Simulation summary

bare buckled-dimer Si(100)-p(2×2) + Br (8.5 nm⁻²), recoil ejection of Br from the surface, PKA: outermost Br with 1 Br–Si bond to the surface, direction: outward normal, cell: 1.18 nm², temperature: 0 K by PBEsol on r2SCAN geometries (remark: the same calculation in r2SCAN missed its lab check on differences between elements' cohesive energies) -> frozen-atom removal energy (to take neutral Br far away with every atom frozen) 3.78 eV
exchange reaction YCl₃(g) + AlH(CH₃)₂(g) → YHCl₂(g) + Al(CH₃)₂Cl(g) by PBE0-D3(BJ)//ωB97X-D3(BJ) (remark: not checked against measurements) -> reaction enthalpy at 298 K 59.8 kJ/mol
a-InGaZnO₄ functionalized with OH at 6.9 groups/nm², surface Zn atom (bonded to 4 O; 2.6 Å below the adsorbate-free surface's top heavy atom) beside intact adsorbed (3-dimethylaminopropyl)dimethylindium, adsorbed at an areal density of 0.86/nm² by HSE06 ΔSCF on r2SCAN+rVV10 geometries (remark: its lab check passed, but had no case like this; one small patch, and a learned potential made the glass; the surface is metastable, as it has a lower form; partly dissociated, with a bond stretched by over 18%; a bond of the surface opens) -> core-level Zn 2p3/2 binding-energy shift (relative to the substrate's own line) -0.06 eV
CH₃NH on Al-terminated Ni₂Al₃(101̄1) by optB88-vdW//rev-vdW-DF2 (remark: the same calculation in rev-vdW-DF2 missed its lab check) -> formation energy (against CH4(g), NH3(g) and H2(g)) -0.78 eV
gas-phase dissociative electron attachment e⁻ + Y(SMe)3 → Y(SMe)2⁻ (rearranged) + SMe by CCSD(T)//ωB97X-D3(BJ) (remark: not checked against measurements) -> thermochemical threshold energy at 0 K 2.60 eV
wurtzite gallium nitride, F_N–Li_Ga center, net charge 0 e by DFT-r2SCAN (remark: such values missed their lab check) -> initial-state N 1s binding-energy shift from the perfect crystal (mean over 3 atoms 2.5 Å from the defect's centre) -1.12 eV, initial-state N 1s binding-energy shift from the perfect crystal (mean over 2 atoms 3.8 Å from the defect's centre) 0.34 eV, initial-state N 1s binding-energy shift from the perfect crystal (mean over 2 atoms 4.0 Å from the defect's centre) 0.34 eV
2H-aluminum nitride, Hf_Al–Mg_Al center, charge -1, spin 1/2, about Cs symmetry, nucleus: N with 4 Al at 1.87 to 1.90 Å, 3.55 Å from the atom with the most spin by PBEsol on HSE06 geometries (remark: the sign means little, as η is near 1) -> quadrupole coupling eQVzz/h of ¹⁴N 0.05 MHz
tetragonal rutile tin dioxide, Ga_Sn–Vac_O center, charge +2, spin 1/2, about Cs symmetry, nucleus: O with 1 Ga at 1.96 Å and 2 Sn at 2.11 Å, 2.74 Å from the atom with the most spin, mean of 2 alike by r2SCAN on HSE06 geometries -> quadrupole coupling eQVzz/h of ¹⁷O 5.88 MHz, net spin on the atom (in its Voronoi cell) 0.052 electrons
HZO (space group Pc, no. 7), F_O–Ta_Hf center, atomically ordered alloy, global-minimum geometry for each charge state q by DFT-r2SCAN (remark: the pair may not be bound; its two charges lie on unlike sites or axes; not checked against measurements) -> transition level above valence band (+1/-2) 4.08 eV, pressure coefficient of the transition level's height above the valence band (+1/-2) 10 meV/GPa, pressure coefficient of the transition level's depth below the conduction band (+1/-2) 3 meV/GPa
adsorbed ZrF₂ reacting with adsorbed H to give adsorbed ZrF plus adsorbed HF on the ZrSi₂(021) surface (axes c < a < b) terminated by Si by RPBE//rev-vdW-DF2 (remark: this method puts whole depositions too far uphill) -> reaction energy (each species adsorbed separately) 1.69 eV
zinc-blende aluminum antimonide, K_Al by r2SCAN+rVV10 -> distance from the K atom to its nearest neighbour, Sb (charge 0) 3.12 Å, displacement of the K atom from the lattice site (charge 0) 1.48 Å, distance from the K atom to its nearest neighbour, Sb (charge -1) 3.00 Å, displacement of the K atom from the lattice site (charge -1) 1.35 Å, distance from the K atom to its nearest neighbour, Sb (charge -2) 3.00 Å, displacement of the K atom from the lattice site (charge -2) 1.25 Å
Ge(110), with one H on each top Ge atom, after adsorbing 4.4 H per nm², 1.36 nm² cell by r2SCAN+rVV10 (remark: a rebuilt layer, which a real surface needn't reach; this method missed its lab check on level shifts) -> shift of the vacuum level from the unmodified surface (against the potential deep in the slab) 0.02 eV
aqueous conversion of [Sc(C3H3O4)(H2O)5]²⁺ (pentagonal bipyramidal, singlet, ligand bound by 2 carboxyl O, protonated at carboxyl O) to [Sc(C3H3O4)(H2O)6]²⁺ (capped octahedral, singlet, ligand bound by 1 carboxyl O, protonated at carboxyl O), balanced by liquid water; ligand, in any protonation state: malonate by ωB97M-V/SMD//B3LYP-D4 with 12 explicit outer waters and a learned potential's vibrations (remark: not checked against measurements; unsure by about 10 kJ/mol) -> standard Gibbs energy change at 25 °C 22.0 kJ/mol
a-GaZnO (Ga:Zn = 1:1), O atom (bonded to 4 Zn; 3.28 Å from the defect) at an O vacancy holding one H (charge +1; as H on metal; the missing O was bonded to 1 Ga and 3 Zn; nearest metals Ga at 1.9 Å, Zn at 2.1 Å, Zn at 2.7 Å, Ga at 2.8 Å and Zn at 3.1 Å) by DFT-r2SCAN (remark: such values missed their lab check; a learned potential made the glass) -> quadrupole coupling C_Q of ¹⁷O -2.16 MHz, field-gradient asymmetry η 0.55
splitting of surface-bound MoO₂Cl₂ into adsorbed MoOCl₂ and one oxygen adatom on the silicon-terminated (110) face of Mo₃Si precovered with 7.4 chlorine atoms per square nanometer, supercell area of 1.35 nm² by RPBE//rev-vdW-DF2 (remark: the layer rearranges into a higher form than its reference, and a lower one may exist; any barrier to entering the layer is left out) -> energy of the transition state relative to the gas-phase reactant 2.02 eV
SiC (space group F-43m), interstitial B at the C core of the Lomer edge dislocation, Burgers vector 1/2⟨110⟩, line along ⟨110⟩, glide plane (001), core structure: 5/7 ring, one defect per 12.3 Å of line by DFT-r2SCAN (remark: the crystal between the cell's cores is strongly sheared) -> distance from B to its nearest atom (at the core, charge +1) 1.38 Å, Löwdin charge of B (at the core, charge +1) 0.34 e, distance of its best site from the core's centre (charge +1) 0.2 Å, excess Voronoi volume of its best site in the clean core (charge +1) -0.8 %